First-principles data

ScCe$_{2}$Li$_{3}$Se$_{6}$ [C2/m, No. 12]
functional: r2SCAN meta-GGA
V/N: 24.0 Å³/atom

PdMgGd [P-62m, No. 189]
functional: r2SCAN meta-GGA
density of states at the Fermi energy: 0.64 per eV per atom

Ba2Zn3InGe4 [P-4m2]
functional: r2SCAN meta-GGA
magnitude of C$_{Q}$(In): 109 MHz
highest In NQR frequency: 18.2 MHz

LiBaMnS3 [P21/m]
functional: r2SCAN meta-GGA
separation of the two highest valence bands in the VBM spin channel: 0.00 eV

Pt$_{2}$PdCoLa$_{6}$ [R3, No. 146]
functional: r2SCAN meta-GGA
Pd 4d orbital occupancy per atom: 9.2
occupied Pd 4d band centre relative to E$_{F}$: -3.45 eV
Pt 5d orbital occupancy per atom: 8.9
occupied Pt 5d band centre relative to E$_{F}$: -3.88 eV

HfNaRb$_{2}$OF$_{5}$ [I4mm, No. 107]
functional: r2SCAN meta-GGA
E_above_hull: 17 meV atom⁻¹
energy of cohesion: 5.00 eV atom⁻¹
ρ$_{calc}$: 4.91 g/cm³
E$_{form}$ (SOC): -3.384 eV atom⁻¹

Rb$_{2}$Si$_{2}$S$_{5}$ [C2/c, No. 15]
functional: r2SCAN+rVV10
hole effective mass m$_{h}$* at 6° from the (100) normal: 2.9 mₑ
effective hole mass parallel to b: 4.2 mₑ
effective mass of holes at 6° to the c-axis: 17 mₑ

Sn$_{4}$Hf$_{5}$ [P6$_{3}$/mcm, No. 193]
functional: r2SCAN meta-GGA
heat of formation: -0.44 eV atom⁻¹

Zn$_{2}$Si$_{2}$AsP$_{3}$ [C2, No. 5]
functional: r2SCAN meta-GGA
bulk modulus B: 89 GPa

C18H16FNO [P21]
functional: r2SCAN+rVV10
electric field gradient V$_{zz}$ at O: -23.2 ×10²¹ V/m²
η$_{Q}$(O): 0.84
magnitude of C$_{Q}$(O): 14.4 MHz
highest O NQR frequency: 3.90 MHz
electric field gradient V$_{zz}$ at N: -13.5 ×10²¹ V/m²
η$_{Q}$(N): 0.70

YCa$_{12}$Sr$_{3}$ [P4/mmm, No. 123]
functional: r2SCAN meta-GGA
electric field gradient V$_{zz}$ at Y: 0.53 ×10²¹ V/m²
η$_{Q}$(Y): 0.00

ZnPt$_{3}$Ni$_{2}$ [P4/mmm, No. 123]
functional: r2SCAN meta-GGA
spontaneous magnetization: 0.37 T
degree of spin polarisation at the Fermi energy: -58 %

CaSrAs$_{2}$O$_{7}$ [P-1, No. 2]
functional: r2SCAN meta-GGA
heat of formation: -2.28 eV atom⁻¹

ScHf2P2 [P4/mbm]
functional: r2SCAN meta-GGA
average Bader volume of Sc: 11.7 Å^3
average Bader volume of Hf: 16.0 Å^3
average Bader volume of P: 21.5 Å^3

ZnSrSbF [P4/nmm, No. 129]
functional: r2SCAN meta-GGA
average Sr Bader charge: 1.61 e
average Zn Bader charge: 0.36 e
average Sb Bader charge: -1.08 e
average F Bader charge: -0.88 e

WPuB$_{4}$ [Pbam, No. 55]
functional: r2SCAN meta-GGA
V/N: 10.7 Å³/atom

Sr2Cu2GaAlO7 [Ima2]
functional: r2SCAN meta-GGA
shortest Al–O bond length: 1.82 Å
shortest Ga–O bond length: 1.84 Å
shortest Cu–O bond length: 1.95 Å
shortest Sr–O bond length: 2.45 Å

BaLi$_{2}$GeSeS$_{3}$ [Cm, No. 8]
functional: r2SCAN meta-GGA
E_above_hull: 4 meV atom⁻¹
energy of cohesion: 3.98 eV atom⁻¹
ρ$_{calc}$: 3.54 g/cm³

Ni$_{3}$Li$_{5}$N$_{3}$ [P-62m, No. 189]
functional: r2SCAN meta-GGA
CIELAB lightness L*: 73
CIELAB a*: 1
CIE 1976 b* coordinate: 1
CIE 1976 a,b chroma: 1

CaBiS2F [P4/nmm]
functional: HSE06 hybrid DFT
calculated band gap E$_{g}$: 1.11 eV

GaCa$_{6}$Si$_{2}$ [Immm, No. 71]
functional: r2SCAN meta-GGA
minimum Si–Si interatomic distance: 2.41 Å
shortest Ca–Si bond length: 3.01 Å
shortest Ca–Ga bond length: 3.23 Å

TbTlSe$_{2}$ [R-3m, No. 166]
functional: r2SCAN+rVV10
remark: 4f levels left out
calculated band gap E$_{g}$: 1.41 eV

PtIr$_{2}$Rh [Pmm2, No. 25]
functional: r2SCAN meta-GGA
electronic density of states N(E$_{F}$) with SO coupling: 1.02 per eV per atom
spin-orbit-corrected cohesive energy E$_{coh}$: 5.80 eV atom⁻¹

NpBiCl$_{2}$F$_{6}$ [Pmmn, No. 59]
functional: r2SCAN+rVV10
E_above_hull: 110 meV atom⁻¹
energy of cohesion: 4.32 eV atom⁻¹
ρ$_{calc}$: 5.56 g/cm³
E$_{form}$ (SOC): -2.757 eV atom⁻¹